First-principles data

BaSrSbVO6 (Pm) by GGA-PBE (remark: doubtful: the cell and its end members may not have kept one structure) -> energy of mixing from Ba2SbVO6 and Sr2SbVO6 in the Pm structure 7.302 meV/atom